Simulation summary

When Ga₂B₄N₃P₃ (C222) (lattice parameters set to Al₂B₄N₃P₃ values) is calculated with HSE06, the theoretical minimum direct band gap is 1.376 eV.
We ran rVV10 on Pb₂TeI₂ (R3̄m) and found that its theoretical minimum direct band gap is 1.364 eV.
We ran PBEsol on SrZrSO₆ (P312) (shear strain of +2.4% between the [112̄0] and [0001] directions) and found that its theoretical minimum direct band gap is 2.367 eV.
We ran MS-PBEl on Ba2CdWO6 (I4/m) and found that its theoretical minimum direct band gap is 3.512 eV.
When HfSH₂ (Pmn2₁) (lattice parameters set to HfSeH₂ values) is calculated with evGW@r²SCAN, the theoretical minimum direct band gap is 1.224 eV.
We ran HSE06+D3(BJ) on LaSbS₂F₂ (Pmn2₁) and found that its theoretical minimum direct band gap is 2.646 eV and its orientationally averaged effective hole mass (harmonic average) is 1.270 m_0.
We ran SOGGA11-X on B4 magnesium selenide and found that its theoretical minimum direct band gap is 5.530 eV. When MgSe (zinc blende, F-43m) is measured, the band gap is 4.05 eV (300 K).
When half-Heusler YNiSb ((001) biaxial strain, ε∥ = -3.6%, ε⊥ = 0) is calculated with LDA, the theoretical minimum direct band gap is 1.292 eV.
When CaCdOSe (P63mc) is calculated with SG4, the theoretical minimum direct band gap is 1.083 eV.
We ran HSE06+D3(BJ) on TeOF₂ (Pca2₁) and found that its theoretical minimum direct band gap is 4.728 eV.
We ran HSE06 on Na₂TlNbO₄ (I4̄2m) ((001) biaxial strain, ε∥ = -3%, ε⊥ = 0) and found that its theoretical minimum direct band gap is 4.609 eV.
We ran r2SCAN on ordered Cd₀.₇₅Mg₀.₂₅S (Amm2) and found that its theoretical minimum direct band gap is 1.991 eV.